First-principles data

Co1 La2 S5 Ti1 (space group Pnma) by r2SCAN+rVV10 -> formation energy per atom -1.9 eV/atom
Ag1 Cd1 Ga1 Te3 (space group Cm) by r2SCAN+rVV10 -> formation energy per atom -0.4 eV/atom
Mg4 O5 Sn1 (space group P2<sub>1</sub>/c) by r2SCAN+rVV10 -> formation energy per atom -2.7 eV/atom
Ge1 Ir4 Mn3 (space group R-3m) by r2SCAN meta-GGA -> formation energy per atom -0.3 eV/atom
Ga4 O8 Zr1 (space group R-3m) by r2SCAN meta-GGA -> formation energy per atom -2.2 eV/atom
Hf1 Pt6 Sc1 (space group Fm-3m) by r2SCAN meta-GGA -> formation energy per atom -1.2 eV/atom
FeH (iron monohydride) (space group Fm-3m) by r2SCAN meta-GGA -> formation energy per atom 0.1 eV/atom
Ba3 P3 Ru1 (space group C2/m) by r2SCAN meta-GGA -> formation energy per atom -1.1 eV/atom
Al1 Ga1 Sb1 Se1 (space group P-3m1) by r2SCAN+rVV10 -> formation energy per atom -0.4 eV/atom
N1 Nb1 Zn1 (space group Pmm2) by r2SCAN meta-GGA -> formation energy per atom -0.8 eV/atom
Al2 N4 Ni1 Zr1 (space group Pm) by r2SCAN meta-GGA -> formation energy per atom -1.3 eV/atom
Fe1 O5 Sc1 Zn2 (space group Pca2<sub>1</sub>) by r2SCAN+U -> formation energy per atom -2.3 eV/atom
Co1 F1 O2 Sr1 (space group P2<sub>1</sub>) by r2SCAN+U -> formation energy per atom -2.4 eV/atom
B3 Ga7 (space group C2/m) by r2SCAN meta-GGA -> formation energy per atom 0.1 eV/atom
Cd3 S2 Se1 (space group Fdd2) by r2SCAN+rVV10 -> formation energy per atom -0.8 eV/atom
CuSe<sub>2</sub> (copper diselenide) (space group R-3m), no spin by r2SCAN+rVV10 -> formation energy per atom -0.1 eV/atom [expt.: CuSe2 (phase not stated): formation enthalpy -41.2 kJ/mol (298.15 K, mean of calorimetric and electrochemical values)]
Sr4Co3RuO12 (space group Pnnm) by r2SCAN+U -> formation energy per atom -2.0 eV/atom
Mo1 Ni2 O5 (space group P-1) by r2SCAN+U -> formation energy per atom -1.5 eV/atom
Ca2 Co3 Ga3 Ge1 Ru1 (space group Pmm2) by r2SCAN meta-GGA -> formation energy per atom -0.3 eV/atom
Li1 Mn1 O4 Ru1 (space group P3<sub>1</sub>21) by r2SCAN+U -> formation energy per atom -1.7 eV/atom
Fe3 Mo1 O6 (space group R-3) by r2SCAN+U -> formation energy per atom -1.7 eV/atom
Ba3 O5 Zr1 (space group Immm) by r2SCAN meta-GGA -> formation energy per atom -3.2 eV/atom
Cu1 Ga1 Mn1 O4 (space group Imma) by r2SCAN+rVV10 -> formation energy per atom -1.8 eV/atom
Pt4 Si1 (space group P6<sub>3</sub>/mmc) by r2SCAN meta-GGA -> formation energy per atom -0.2 eV/atom